According to r2SCAN+D4, Ge2As2Se5 in No. 164 has a density ρ of 5.62 g/cm3 and an energy above the lowest-energy combination of other phases of 110 meV atom⁻¹.
At the r2SCAN level, the (100) surface plane of TaFe2Ru9Ga2Al4 in No. 2 shows a surface energy γ of 2.79 J m-2.
According to G0W0 from r2SCAN (with r2SCAN's spin-orbit coupling added), KTO (KTaO3) in No. 221 has a computed lowest direct G₀W₀ quasiparticle gap including SOC of 4.39 eV and a computed offset of the smallest direct gap above the band gap in G0W0 with SOC of 0.65 eV.
At the r2SCAN+rVV10 level, Ag3CdIn4 in No. 1 shows a density ρ of 8.51 g/cm3, an energy above the lowest-energy combination of other phases of 53 meV atom⁻¹, a cohesive energy (E_coh) of 2.67 eV atom⁻¹ and a Fermi-level density of states of 0.29 per eV per atom.
When BiB3O6 (C2) is measured, the density is 5.01 g/cm³. At the r2SCAN level, gamma-BiBO shows a density ρ of 6.17 g/cm3, an energy above the lowest-energy combination of other phases of -14 meV atom⁻¹ and a cohesive energy (E_coh) of 6.09 eV atom⁻¹.
At the r2SCAN+U level, VBO4 in P3121 shows a density ρ of 2.94 g/cm3 and an energy above the lowest-energy combination of other phases of 7 meV atom⁻¹.
At the PBEsol level, Mg2InH2 in No. 139 shows a bulk modulus B of 51 GPa.
According to r2SCAN, BaTaN2 in No. 129 has a density ρ of 8.35 g/cm3, an energy above the lowest-energy combination of other phases of 151 meV atom⁻¹, a cohesive energy (E_coh) of 6.07 eV atom⁻¹ and a Fermi-level density of states of 0.57 per eV per atom.
According to r2SCAN+rVV10, the (100) surface plane of AuGaTe2 in No. 135 has a WF of 4.76 eV.
At the optB86b-vdW level, BiZn(OH)Te2·3H2O in Cm shows a magnetization M of 0.00 μB/atom.
At the r2SCAN level, the (0001) surface plane of Ba2LaAs2Br in No. 164 shows an ionisation energy of 4.13 eV.
At the Boltzmann equation in r2SCAN, with Co's mass set to 65.4 level, Be3CoSe4 in No. 215 (temperature: 300, mass of: Co, mass: 65.4) (remark: without scattering by spins) shows a r2SCAN lattice thermal conductivity κ_lat in the b direction at 300 K from the Boltzmann transport equation with one element's mass altered of 37.27 W/m·K and a c-axis lattice thermal conductivity at 300 K from the Boltzmann transport equation in r2SCAN with the atomic mass of one element altered of 37.27 W/m·K.
According to r2SCAN+rVV10, BiMg2AlTe2 in P3m1 has a density ρ of 4.55 g/cm3, an energy above the lowest-energy combination of other phases of 40 meV atom⁻¹ and a cohesive energy (E_coh) of 3.13 eV atom⁻¹.
According to r2SCAN, NdYO3 in Pnma (remark: 4f levels left out) has a computed E_g^dir of 5.38 eV.
At the Boltzmann equation in r2SCAN+rVV10 level, Rb3In10Sb7 in No. 9 (temperature: 150) shows an average phonon broadening relative to mode frequency at 150 K from the BTE with the r2SCAN functional of 4.50 % and an off-diagonal share of the lattice thermal conductivity at 150 K from r2SCAN Boltzmann transport of 26.08 %.
At the r2SCAN level, Zn3Sn in No. 225 shows a majority-minus-minority spin polarisation of the current of 0.00 %, an ω_p,min over all directions of 11.27 eV, a highest Drude plasma frequency along any direction of 11.27 eV, a ρ × λ of 6.2 10⁻¹⁶ Ω m², a (ρλ)_min (best transport axis) of 6.2 10⁻¹⁶ Ω m² and a highest ρλ among the transport axes of 6.2 10⁻¹⁶ Ω m².
At the a calculation of effective masses (r2SCAN on HSE06+D3's structure, without spin-orbit coupling) level, TeO2 in Pbca shows an electron density-of-states effective mass of 0.92 mₑ, a density of states effective mass of holes m_dh of 1.93 mₑ, a mean hole effective mass m_h* of 1.58 mₑ, a minimum energy separation to the next conduction band for states near the CBM of 0.35 eV, a smallest principal value of the conduction-band effective mass tensor of 0.64 mₑ and a m*_e along the heaviest axis of 1.34 mₑ.
At the r2SCAN level, the (21-1) surface plane of YZrO3 in No. 5 shows a surface energy γ of 0.97 J m-2.
According to r2SCAN, the (100) surface plane of cadmium metastannate (CdSnO3) in No. 62 has a surface energy γ of 1.36 J m-2.
At the r2SCAN level, Cu3AgP8 in No. 14 shows a bulk modulus B of 91 GPa.
At the strained cells' levels (r2SCAN, without spin-orbit coupling) level, BaLaThCuAu2Bi4 in No. 9 (temperature: 300, bands: hse06, carriers: holes, doping: 19) shows a hole deformation potential Ξ_h of 0.8 eV.
According to r2SCAN, MnCoB2 in Pmn21 has a formation energy of -0.34 eV atom⁻¹.
At the Boltzmann equation in r2SCAN level, BaYbHf2O6 in Pmn21 (temperature: 300) shows a lattice thermal conductivity (κ_xx + κ_yy + κ_zz)/3 at 300 K in r2SCAN of 3.82 W/m·K, a lattice contribution to the thermal conductivity along the least conducting axis at 300 K, calculated by solving the BTE with the r²SCAN functional of 3.66 W/m·K, a ratio of κ_L in the most conductive direction to that in the least conductive at 300 K (Boltzmann transport, r²SCAN) of 1.09, a r2SCAN average phonon linewidth-to-frequency ratio at 300 K of 3.2 % and an off-diagonal share of the lattice thermal conductivity at 300 K from r2SCAN Boltzmann transport of 12.30 %.
According to Boltzmann equation in r2SCAN, BaTi6O13 in P-1 has an off-diagonal share of the lattice thermal conductivity at 300 K from r2SCAN Boltzmann transport of 36.04 %, a ratio of κ_L in the most conductive direction to that in the least conductive at 300 K (Boltzmann transport, r²SCAN) of 1.19, a lattice contribution to the thermal conductivity along the least conducting axis at 300 K, calculated by solving the BTE with the r²SCAN functional of 2.14 W/m·K, an average phonon broadening relative to mode frequency at 300 K from the BTE with the r2SCAN functional of 3.76 % and a lattice thermal conductivity (κ_xx + κ_yy + κ_zz)/3 at 300 K in r2SCAN of 2.33 W/m·K.